{"compound": "non-crystalline In–Ga–Zn oxide with [In]:[Ga]:[Zn] = 1:3:6", "system": "O atom (bonded to 1 In and 2 Zn; 3.89 Å from the defect) at an O vacancy holding one H (charge -1; as H on metal; the missing O was bonded to 1 Ga and 3 Zn; nearest metals Ga at 1.7 Å, Zn at 2.0 Å, Zn at 2.7 Å, Zn at 3.1 Å and Zn at 3.2 Å)", "method": "LAK on r2SCAN geometries", "remark": "such values missed their lab check; a learned potential made the glass; it may ionize in a larger cell; metals trap two of the electrons, and in HSE06 such forms are almost never as stable as charge +1", "quadrupole coupling C_Q of ¹⁷O [MHz]": 4.26}
{"compound": "indium gallium zinc oxide (InGaZnO4)", "space_group": "P2/m", "system": "vacancy–hydrogen complex (V_In–H_i), Ga and Zn ordered in rows, charge -2, on the In site with 6 O at 2.15 to 2.21 Å, atom: O with 1 Zn at 1.89 Å and 2 In at 2.06 Å, 2.4 Å from the defect", "method": "r2SCAN ΔSCF", "remark": "such values missed their lab check", "core-level O 1s binding-energy shift (relative to the same site in the perfect crystal) [eV]": -1.59, "core-level O 1s binding-energy shift (relative to the mean over O's sites in the perfect crystal) [eV]": -1.82, "initial-state part of the O 1s shift (relative to the same site in the perfect crystal) [eV]": -1.71, "final-state (screening) part of the O 1s shift (relative to the same site in the perfect crystal) [eV]": 0.12}
{"compound": "4H-SiC", "space_group": "P63mc", "system": "Gd on Si's site, on the 2a site with 4 C neighbours at a mean 1.88 Å", "method": "r2SCAN with HSE06 band edges", "remark": "such peaks were too low in GaN; this method missed its lab check on levels", "emission peak if radiative (electron capture at charge 0) [eV]": 1.74}
{"compound": "wurtzite-type Ga0.75Sc0.25N with indium substituted on 8.33% of the cation sites", "system": "no applied stress, one SQS realization with cell contents Ga32Sc12In4N48", "method": "DFT (PBEsol)", "remark": "the same calculation in r2SCAN+rVV10 missed its lab check", "optical permittivity perpendicular to c": 6.28, "optical permittivity along c": 6.50}
{"compound": "Zr", "space_group": "P63/mmc", "system": "Co migration by the vacancy mechanism, on Zr's site, paired with a vacancy of Zr", "method": "r2SCAN meta-GGA", "remark": "not checked against measurements", "solute-vacancy binding energy (positive if they attract) [eV]": 0.18}
{"compound": "aqueous-phase reaction of HF2⁻ with Si(SiH3)2(OH)-SiH3 (Si cluster model) that breaks the Si-Si bond", "system": "microsolvated by 4 extra waters, 1 mol/L etchant, associative route", "method": "ωB97M-V/SMD//B3LYP-D4", "remark": "this method missed its lab check", "gas-phase electronic part of the Gibbs energy barrier at 25 °C [kJ/mol]": -22.3, "continuum solvation part of the Gibbs energy barrier at 25 °C [kJ/mol]": 45.3, "zero-point part of the Gibbs energy barrier at 25 °C [kJ/mol]": -5.5, "thermal enthalpy part of the Gibbs energy barrier at 25 °C [kJ/mol]": -1.6, "entropic (-TΔS) part of the Gibbs energy barrier at 25 °C [kJ/mol]": 56.8}
{"compound": "Hf2PbC MAX phase", "method": "r2SCAN + SOC", "remark": "not checked against measurements", "electron-phonon coupling constant λ": 0.420, "transport electron-phonon coupling constant λ_tr (along a)": 0.449, "transport electron-phonon coupling constant λ_tr (along c)": 0.457, "logarithmic average phonon energy ω_log [meV]": 15.2}
{"compound": "amorphous SiO2 with 4.1 OH per nm²", "system": "reaction OH* + OctPO3H2 → C8H18O3P* + H2O (OctPO3H2 = octylphosphonic acid), 2.90 nm² cell", "method": "ωB97M-V//r2SCAN+rVV10", "remark": "r2SCAN+rVV10 missed its lab check on barriers; one patch of a glass that a learned potential made; the slab has a lower form", "activation barrier (from the adsorbed state) [eV]": 1.03, "transition-state energy (relative to the separated reactants) [eV]": -0.76}
{"compound": "SiO2 on Si(001) (model 4)", "system": "Si dangling bond (backed by three Si, a centre of the Pb family) near the interface, 1.3 Å into the Si from interface 1", "method": "HSE06 hybrid DFT", "remark": "one site in one model", "net spin moment (charge state -1) [μB]": 0.00, "length of the Si atom's shortest bond, to Si (charge state -1) [Å]": 2.335, "intrinsic atomic orbital (IAO) charge of the Si atom (charge state -1) [e]": -0.40}
{"compound": "aqueous reaction with reactants HCl and Si(OH)(NHSiH3)3 and products SiH3(NH2) and SiCl(OH)(NHSiH3)2", "system": "un-ionized molecules at 1 M in pure water, without explicit solvation", "method": "r2SCAN-D4/SMD//B3LYP-D4", "remark": "checked against only a few measurements", "Gibbs energy of reaction at 25 °C [kJ/mol]": -33.4}
{"compound": "HSCH2CH2S⁻ formation by electron attachment to gas-phase HSCH2CH2SH with loss of a neutral hydrogen atom", "system": "parent molecule: 1,2-ethanedithiol", "method": "ωB97M-V//ωB97X-D3(BJ)", "remark": "not checked against measurements", "thermochemical threshold energy at 0 K [eV]": 1.39}
{"compound": "the gas-phase reaction InCl3(NCMe) → InCl3 + MeCN", "system": "NCMe: acetonitrile", "method": "r2SCAN-D4//PBE0-D3(BJ)", "remark": "this method missed its lab check", "bond dissociation enthalpy at 298 K [kJ/mol]": 88.6}